{"formula": "the reaction MoO(NH)Cl3* → MoO(HCl)NCl2* on Mo/N-terminated β-Mo2N(001)", "xc": "harmonic transition-state theory on r²SCAN+rVV10//rev-vdW-DF2", "remark": "the same calculation in rev-vdW-DF2 missed its lab check on barriers; no saddle was found on the path", "log10 of the forward rate constant in s⁻¹ (200 °C)": -1.2, "log10 of the forward rate constant in s⁻¹ (300 °C)": 1.6, "log10 of the forward rate constant in s⁻¹ (400 °C)": 3.6}
{"formula": "amorphous InGaO_x (In/Ga = 1/1)", "case": "Ga atom (bonded to 5 O; 3.82 Å from the defect) at an O vacancy holding one H (charge -1; as H on metal; the missing O was bonded to 1 In and 2 Ga; nearest metals Ga at 1.9 Å, Ga at 2.1 Å, In at 2.2 Å, In at 3.5 Å and Ga at 3.7 Å)", "xc": "LAK on r²SCAN geometries", "remark": "such values missed their lab check; a learned potential made the glass; metals trap two of the electrons, and in HSE06 such forms are almost never as stable as charge +1", "quadrupole coupling C_Q of ⁷¹Ga [MHz]": 7.7}
{"formula": "otherwise hydrogen-terminated 4H-SiC(000-1) surface with steps one bilayer high", "case": "reaction H2O(g) → OH* + H* (dissociative adsorption; OH goes to the Si atom and H to the C atom) at an atom of a step's edge and a top atom bonded to it (bare Si and bare C), in-plane supercell area 2.62 nm²", "xc": "r²SCAN+rVV10", "zero-point correction to the activation barrier (from the adsorbed state) [eV]": -0.10, "zero-point correction to the transition-state energy (relative to the separated reactants) [eV]": 0.02, "zero-point correction to the adsorption energy before reaction [eV]": 0.12, "zero-point correction to the reaction energy (from the separated reactants to the product) [eV]": 0.11}
{"formula": "bare Ru(0001)", "case": "tetrakis(dimethylamido)hafnium adsorbed on a full inhibitor layer of 2,2,6,6-tetramethyl-3,5-heptanedione (enol) (bound by Hthd → C11H19O2* + ½ H2; 1.9 per nm²), 1.57 nm² cell", "xc": "transition-state theory on r²SCAN+rVV10", "remark": "not checked against measurements; with estimated vibrations", "log10 of the rate constant of molecular desorption in s⁻¹ (150 °C)": 12.3}
{"formula": "Al at the Σ3 (111)[1-10] symmetric tilt grain boundary (coherent twin) in fcc Rh", "case": "substituting for Rh, 5.33 solute atoms per nm²", "xc": "r²SCAN + Landauer transport", "remark": "this method missed its lab check on pure metals' clean boundaries; may not be converged", "specific resistance added to the clean boundary's [fΩ m²]": 0.328, "specific resistance [fΩ m²]": 0.401, "mean electron reflection probability [%]": 47.0, "Landauer conductance per area [×10¹⁵ S/m²]": 1.172}
{"formula": "gas-phase reaction Si(OCH3)3(CH2CH2CH3) + B(OH)(OSiH3)2 → Si(OCH3)2(CH2CH2CH3)(OB(OSiH3)2) + CH3OH", "case": "second reactant: a molecular model of boron's hydroxyl; surface modeled: silica", "xc": "transition-state theory with Eckart tunneling on PW6B95-D3(BJ)//ωB97X-D3(BJ)", "remark": "not checked against measurements", "log10 of the rate constant in cm³ molecule⁻¹ s⁻¹ (100 °C, high-pressure limit)": -28.9, "log10 of the rate constant in cm³ molecule⁻¹ s⁻¹ (200 °C, high-pressure limit)": -26.4, "log10 of the rate constant in cm³ molecule⁻¹ s⁻¹ (300 °C, high-pressure limit)": -24.7, "log10 of the rate constant in cm³ molecule⁻¹ s⁻¹ (400 °C, high-pressure limit)": -23.5}
{"formula": "amorphous SiO2 (OH/Si = 1/6, modeled as Si36O75H6)", "case": "one CH4 molecule, at the top of the barrier for crossing a ring of 7 Si and 7 O at one periodic cell's bottleneck, centred 2.1 Å from the nearest atom of the undisturbed structure, closest gas–glass contact H–O 2.04 Å", "xc": "r²SCAN+rVV10", "remark": "the glass is a bond-switching model; counted from a lower form of the glass; a lower path may be missing", "harmonic wavenumber of the guest with the glass held still (highest mode) [cm-1]": 3400, "harmonic wavenumber of the guest with the glass held still (2nd highest mode) [cm-1]": 3200, "harmonic wavenumber of the guest with the glass held still (3rd highest mode) [cm-1]": 3180, "harmonic wavenumber of the guest with the glass held still (4th highest mode) [cm-1]": 3070, "harmonic wavenumber of the guest with the glass held still (5th highest mode) [cm-1]": 1580, "harmonic wavenumber of the guest with the glass held still (6th highest mode) [cm-1]": 1570}
{"formula": "near-surface outward diffusion of atomic O in the Si-terminated Mo3Si(110) slab", "case": "least tightly bound of 3 adsorbed O per cell (4.4 per nm²), returning to its most stable surface site from its most stable site up to 2.15 Å below, with the others kept on the surface", "xc": "r²SCAN+rVV10 on rescaled rev-vdW-DF2 geometries", "remark": "not checked against measurements; a host atom moved far off its site; the saddle leads to a state with a displaced host atom", "overall barrier (without zero-point energy) [eV]": 0.11}
{"formula": "alpha-Ga2O3", "sg": "R-3c", "case": "As on Ga's site, neutral, 1e20 defects/cm³", "xc": "PBEsol (partly with r²SCAN force constants) + T-matrix and Boltzmann transport", "remark": "the same calculation in r2SCAN missed its lab check", "mean phonon-defect scattering rate from the mass change alone (1.5 THz) [ns⁻¹]": 0.0017, "mean phonon-defect scattering rate from the mass change alone (2 THz) [ns⁻¹]": 0.0060, "mean phonon-defect scattering rate from the mass change alone (3 THz) [ns⁻¹]": 0.052, "mean phonon-defect scattering rate from the mass change alone (4 THz) [ns⁻¹]": 0.41, "mean phonon-defect scattering rate from the mass change alone (6 THz) [ns⁻¹]": 0.54, "mean phonon-defect scattering rate from the mass change alone (8 THz) [ns⁻¹]": 0.64}
{"formula": "amorphous Ta2O5 with 4.7 OH per nm²", "case": "inhibitor layer of pyridine (bound by pyridine → pyridine*), 1.27 nm² cell", "xc": "r²SCAN+rVV10", "remark": "this method missed its lab check on layers' densities and losses; one more molecule would fit; one patch of a glass that a learned potential made; the slab has a lower form", "saturation coverage (until sites run out or further molecules gain over 0.5 eV less than the first) [molecules per nm²]": 1.6}
{"formula": "the product complex of the gas-phase ligand exchange IrF6 + Al(C2H5)3 → Ir(C2H5)F5 + Al(C2H5)2F", "case": "quartet", "xc": "ωB97X-D3(BJ)", "Al-F distance (bond that the reaction forms) [Å]": 1.67, "Al-F Mayer bond order (bond that the reaction forms)": 1.07}
{"formula": "gaseous NbS", "case": "name: niobium monosulfide", "xc": "B2GP-PLYP-D3(BJ)//ωB97X-D3(BJ)", "remark": "not checked against measurements", "vertical electron affinity [eV]": 1.03}